Within HSE, RbReF8 (P4/nmm, no. 129) is found to have a calculated direct gap Eg^dir of 3.70 eV, a calculated fundamental gap including spin–orbit effects of 3.66 eV and a calculated direct band gap with SOC of 3.69 eV.
Sr3SnSe4 (Pmm2, no. 25) was studied in HSE, where its calculated direct gap Eg^dir equals 1.11 eV, its calculated fundamental gap including spin–orbit effects equals 1.05 eV and its calculated direct band gap with SOC equals 1.07 eV.
KAs2Se4 (P-1, no. 2) was studied in HSE, where its calculated direct gap Eg^dir equals 2.15 eV and its calculated fundamental gap including spin–orbit effects equals 1.76 eV.
Within HSE, C6H2O2F4 (P21/c, no. 14) is found to have a calculated direct gap Eg^dir of 4.34 eV and a calculated fundamental gap including spin–orbit effects of 4.27 eV.